MACE-MPA-0 (machine-learned potential) predicts that In₃As₂Sb in Cmc2₁ has a volume of 31.7 Å³/atom.
DFT-r2SCAN predicts that the (110) surface of MnRhNiAl in F-43m (4.1 Å film) has a N(E) within ~0.2 eV of EF of 0.426 states/eV per atom, a DOS spin polarization near EF of 9.86 % and a largest atomic spin magnetic moment of 3.999 Bohr magnetons.